Task: estimate the r2SCAN result for O on N's site with added H near the interface of pseudomorphic Al0.25Ga0.75N on GaN(0001) (distance from interface 1 4.2 Å, within GaN, (0001) Ga-face in contact with Al₀.₂₅Ga₀.₇₅N) (remark: one site in one model; shallow levels aren't counted; the passivant doesn't stay bonded at the defect).
Answer: lowest-energy charge state with the Fermi level at the GaN valence band edge 2 e and charge state with the lowest formation energy for EF at the CBM of GaN 0.00 e

Q: What does HSE06 give for Si on Ga's site near the interface of SiO2 on the polar faces of GaN (3.3 Å into the GaN from interface 1, the Ga face, (0001), of GaN against SiO2, at a site bonded to 4 N) (remark: one site in one model; shallow levels aren't counted)?
A: The lowest-energy charge state with the Fermi level at the GaN valence band edge is 1 e and the charge state with the lowest formation energy for EF at the CBM of GaN is 0.00 e.

Q: What does HSE06 give for a near-interface N-Ga3 dangling bond for Si₃N₄ on GaN(11̄00) (at a depth of 1.1 Å in the GaN from interface 2) (remark: one site in one model; shallow levels aren't counted)?
A: The lowest-energy charge state with the Fermi level at the GaN valence band edge is 0.00 e and the charge state with the lowest formation energy for EF at the CBM of GaN is -1 e.